Formula, Space group, Method, Remark, ΔE_mix vs. P4/nmm Ta2V and P4/nmm Hf2V [meV/atom]
tetragonal V4Ta3Hf5, "I4mm, no. 107", LAK, doubtful: it includes the strain energy of another functional's geometry, 54.62